Compound  Space group  System  measured  Method  Remark  Result
Ba  Im3̄m  +3% (001) biaxial strain, out-of-plane dimension fixed  unstrained Ba (bcc, Im-3m): resistivity = 35.7 μΩ cm (293 K)  r²SCAN  -  phonon-limited resistivity at 300 K 26.3 μΩ cm
ordered Na₀.₅Li₀.₅S  P6̄m2  -  -  r²SCAN  -  volume 20.3 Å³/atom
ordered ZnSe₀.₂₅Te₀.₇₅  Pmm2  -  -  PET-MAD-S 1.6+D3(BJ) (machine-learned potential)  -  lowest optical phonon at the zone centre (negative if imaginary) 51.49 cm⁻¹; mean lattice thermal conductivity at 300 K 15.34 W/(m K); mean lattice thermal conductivity at 300 K with a single isotope of each element 15.91 W/(m K)
CdHgZn2Te4  P3m1  -  -  HSE  -  lowest optical phonon at the zone centre (negative if imaginary) 22.78 cm⁻¹
ordered K₀.₅Na₀.₅ZnSb  P3̄m1  -  -  r²SCAN  -  density 4.254 g/cm³; mean distance to the nearest neighbour 2.905 Å; lattice constant a 4.500 Å; lattice constant c 9.713 Å; mean distance from the Sb site to its 3 nearest neighbours 2.603 Å
BeCuAlSe3  Cm  -  -  GGA-PBEsol  without LO-TO splitting  highest zone-center phonon frequency 518 cm-1
SrMg2Pb2  I4/mmm  -  -  GGA-PBEsol  -  lowest optical phonon at the zone centre (negative if imaginary) 40.27 cm⁻¹
LT-ZrMo₂O₈  -  uniaxial strain ε = -1% along [010]  -  GGA-PBEsol  without LO-TO splitting  highest zone-center phonon frequency 999 cm-1
PbGeO₄  P2₁/c  -  -  GGA-PBEsol  -  volume 10.7 Å³/atom
CdHg₅S₂Se₄  P1  +1% (001) biaxial strain, out-of-plane dimension fixed  -  Stillinger-Weber (force field)  -  lowest optical phonon at the zone centre (negative if imaginary) 51.37 cm⁻¹
Cs₂KMoBr₄F₂  I4/mmm  -  -  HSEsol  -  net magnetic moment 0.30 μB/atom
CuNbO3  C2/m  +1.5% biaxial strain in the (100) plane  unstrained CuNbO3 (monoclinic, C2/m): band gap = 2.0 eV  HSE  -  calculated band gap 2.37 eV
Pb₃SnS₃Se  R3m  -  -  PET-OMAD-S (machine-learned potential)  -  elastic constant C44 45.34 GPa; Poisson's ratio (Hill average) 0.300; longitudinal speed of sound in a polycrystal 3.403 km/s; transverse speed of sound in a polycrystal 1.819 km/s; elastic Debye temperature 204.6 K
In₃AlNAs₃  Pmm2  under 2 GPa pressure  -  r²SCAN  without LO-TO splitting  highest zone-center phonon frequency 440 cm-1
SnZrSe4  I-4  -  -  r²SCAN  without LO-TO splitting  highest zone-center phonon frequency 264 cm-1
Ba₂FeO₂F₂  I4/mmm  -  -  r2SCAN+rVV10  -  net magnetic moment 0.56 μB/atom
HfNbTa2Ge2  Cmcm  at 2.5 GPa  -  HSE  -  density of states within about 0.4 eV of the Fermi level 0.313 states/eV per atom
ordered Ba₀.₅Ca₀.₅PdO₃  Amm2  -  -  SevenNet-l3i5+D3(BJ) (machine-learned potential)  -  shear modulus (Hill average) 56.81 GPa; Young's modulus (Hill average) 148.2 GPa; Poisson's ratio (Hill average) 0.304; longitudinal speed of sound in a polycrystal 5.614 km/s; transverse speed of sound in a polycrystal 2.977 km/s; elastic Debye temperature 425.7 K
ordered Mg₀.₂Cd₀.₂Zn₀.₆Te  R3m  -  -  r²SCAN  -  density 5.217 g/cm³; mean distance to the nearest neighbour 2.682 Å; lattice constant a 4.421 Å; lattice constant c 54.76 Å; mean distance from the Te site to its 4 nearest neighbours 2.719 Å
CsRbO2  C2221  -  -  r²SCAN  -  static dielectric constant 7.4
ScPtPd₂  P4/mmm  -  -  PET-OMat-S (machine-learned potential)  -  elastic constant C44 88.62 GPa; Poisson's ratio (Hill average) 0.327; longitudinal speed of sound in a polycrystal 4.528 km/s; transverse speed of sound in a polycrystal 2.295 km/s; elastic Debye temperature 303.5 K
Ni2Cu3  R-3m  -  -  EAM (force field)  -  volume 11.4 Å³/atom
TeAsCl  P63mc  -  -  r2SCAN+D3(BJ)  -  calculated smallest direct gap 1.319 eV
ZrTaRu₂  P4/mmm  -  -  r²SCAN  doubtful  mean Fermi velocity 3.753 10⁵ m/s
cubic Ca₃PCl₃  -  -  -  RPA@r2SCAN  -  formation energy -2.28 eV/atom
Ba2Zr2AsP  Imma  -  -  HSE  -  formation energy -1.00 eV/atom
CdYZn₄  P6/mmm  -  -  optPBE-vdW  -  calculated band gap 0.00 eV
Cu2Sn  Fm-3m  -  -  HSE  -  calculated band gap 0.00 eV
MoW2N6  C222  at 1 GPa  -  HLE16  -  calculated band gap 0.42 eV
ZrNb2Si2C5  P3m1  -  -  MS-PBEl  -  formation energy 0.02 eV/atom
CuAlS2  P-4m2  at 3 GPa  CuAlS2 (I-42d) at ambient pressure: density = 3.45 g/cm³  r²SCAN  -  lattice constant a 3.672 Å; lattice constant c 5.257 Å; density 3.622 g/cm³; mean distance to the nearest neighbour 2.255 Å; shortest distance from Cu to its first shell of neighbours 2.264 Å; longest distance from Cu to its first shell of neighbours 2.264 Å
ordered ZnS₀.₂₅Se₀.₂₅Te₀.₅  P3m1  -  -  GGA-PBEsol  -  volume 24.3 Å³/atom